According to PBEsol, IrPSe (P2_13) has an electron effective mass of 0.55 m_e. At the LDA level, TaAg2Cu3 (P4mm) shows a volume of 13.7 Å³/atom. At the r2SCAN level, Sr2HfS4 (Pbam) (-0.5% uniaxial strain along [010]) (remark: without LO-TO splitting) shows a highest zone-center phonon of 338 cm-1. According to DD-RSH-CAM+SOC, Zn5CdS4Se2 (P3m1) (sheared by +3.38% between the [11-20] and [1-100] axes) has a calculated band gap of 2.14 eV. At the SG4 level, Hf4CN2 (I4/mmm) shows a density of states within about 0.2 eV of the Fermi level of 0.456 states/eV per atom. At the HISS level, AlRhTi (P6_3/mmc) shows a volume of 14.4 Å³/atom. At the r2SCAN+rVV10 level, Pt8Co (I4/mmm) (biaxially strained by +1.5% in the (001) plane) shows a volume of 14.9 Å³/atom. At the r2SCAN+rVV10 level, AuCa2N (R3m) shows an electron effective mass of 0.18 m_e. According to HISS, BiLi2RbBr3Cl3 (P1) (biaxially strained by -1% in the (100) plane) has a calculated smallest direct gap of 4.864 eV. According to EAM (force field), W3Ta5 (P4/mmm) has a volume of 17.1 Å³/atom. According to r2SCAN, TaW5Ti2 (I4/mmm) has a density of 15.45 g/cm³, a mean distance to the nearest neighbour of 2.753 Å, a lattice constant a of 6.371 Å, a lattice constant c of 6.331 Å and a mean distance from the Ti site to its 8 nearest neighbours of 2.753 Å. According to PBEsol, Mo2WV2 (R-3m) has an elastic constant C33 of 360.9 GPa, an elastic constant C44 of 121.9 GPa, a Drude plasma energy (mean over directions) of 6.483 eV, a Drude plasma energy (in the basal plane) of 6.606 eV, a Drude plasma energy (along c) of 6.230 eV and a resistivity times mean free path, ρλ (mean over directions) of 7.577 10⁻¹⁶ Ω m². At the optB88-vdW level, VAg3Se4 (P-43m) (remark: doubtful) shows an electron effective mass of 3.53 m_e. At the PBEsol level, SnInBaH (P3m1) shows a formation energy of -0.52 eV/atom. According to HSE06, TaAgCl6 (R-3) (under 1 GPa) has a calculated band gap of 3.22 eV. At the HSE06 level, PdFe4Cr (F-43m) (remark: without LO-TO splitting) shows a highest zone-center phonon of 363 cm-1. At the PBEsol level, ordered Mg0.25Cd0.25Zn0.5Te0.5S0.5 (P2) (remark: doubtful) shows a static dielectric constant of 10.3. At the PBEsol level, WTa3Nb8 (C2/m) shows a volume of 17.4 Å³/atom. As measured, PtCo (L1_0, P4/mmm) has a saturation moment per atom of 0.95 μB (sample only partially ordered, neutron diffraction). At the LDA+SOC level, PtCo (P4/nmm) shows a magnetic moment of 0.97 μB/atom. According to LDA, CsInSe2 (C2/c) has a formation energy of -0.90 eV/atom. According to PET-OMat-S (machine-learned potential), TlKI2 (R3m) (+3% [11-20] uniaxial strain) (remark: without LO-TO splitting) has a highest zone-center phonon of 98 cm-1. At the r2SCAN level, ordered Mg0.5Zn0.5Hf0.5Ti0.5N2 (P2/m) (+2.4% biaxial strain in (001), no Poisson relaxation) shows an energy relative to the unstrained cell of 18.68 meV/atom and a mean in-plane stress, positive in tension of 11.27 GPa. At the SevenNet-0 (machine-learned potential) level, NiAuBaAs2 (I-4m2) (remark: doubtful: it relaxed to a cell whose proportions differ from the given one's by over 8%; without LO-TO splitting) shows a highest zone-center phonon of 171 cm-1. At the SevenNet-0+D3(BJ) (machine-learned potential) level, PbGa2Br6 (R3) shows a lowest optical phonon at the zone centre (negative if imaginary) of 22.71 cm⁻¹. In the lab, PbO (Pbcm) shows a formation enthalpy of -52.07 kcal/mol, or -1.129 eV/atom (yellow, I). At the r2SCAN+rVV10 level, beta-PbO (Pbcm) shows a formation energy of -1.27 eV/atom. According to r2SCAN, AgSrBa2 (P4mm) has a resistivity times mean free path, ρλ (in the basal plane) of 26.38 10⁻¹⁶ Ω m² and a resistivity times mean free path, ρλ (along c) of 26.58 10⁻¹⁶ Ω m². According to r2SCAN, GaRbF4 (P4/mmm) has a formation energy of -3.01 eV/atom. At the r2SCAN level, MoHfGe (Pnma) (biaxially strained by -1% in the (010) plane) (remark: without LO-TO splitting) shows a highest zone-center phonon of 315 cm-1. At the PET-OMat-S (machine-learned potential) level, CrC (Cmcm) (constrained to the CrB lattice) shows a lowest optical phonon at the zone centre (negative if imaginary) of 141.3 cm⁻¹. At the PBEsol level, ordered Y2Si0.5Ge1.5O7 (Pm) shows a mean electronic relative permittivity of 3.588 and a long-wavelength refractive index (mean over directions) of 1.894. At the HSE06 level, Si7C (P-4m2) (-2.4% biaxial strain in (110), no Poisson relaxation) shows an energy relative to the unstrained cell of 17.83 meV/atom and a mean in-plane stress, positive in tension of -7.171 GPa. According to PBEsol, Ca4NSbTe (Cmcm) has a bulk modulus of 50 GPa.